harmonic transition-state theory on rev-vdW-DF2 run on conversion of the ring species cyclo[CH2CH2CH2CHCH]* to cyclo[CH2CH2CHCHCH]* with release of H* onto Ru(10-11) (remark: this method missed its lab check on barriers) finished: log10 of the forward rate constant in s⁻¹ (200 °C) = 12.7, log10 of the forward rate constant in s⁻¹ (300 °C) = 12.7, log10 of the forward rate constant in s⁻¹ (400 °C) = 12.7, log10 of the backward rate constant in s⁻¹ (300 °C, per site at unit coverages) = 7.6, log10 of the reaction probability per collision from the gas (300 °C) = 0.0